First-principles data

| Formula | Functional | Emission energy [eV] | Electron radiative capture coefficient [10⁻¹³ cm³/s] |
|---|---|---|---|
| Hg impurity in Al12Ga20In4N36 | VASP (HSE06 on PBE+U geometries) | 2.16 | 0.230 |